Computed values

| compound | symmetry | functional | B0 [GPa] |
|---|---|---|---|
| Pd12CoSn3 | P4/mmm | MACE-MPA-0 (machine-learned potential) | 148 |
| TiSnSe2Te2 | P2/m | LDA | 40 |
| MgMnSe2 | P-4m2 | PET-OMat-S (machine-learned potential) | 46 |
| BaTiTe3 | P3m1 | PBEsol | 42 |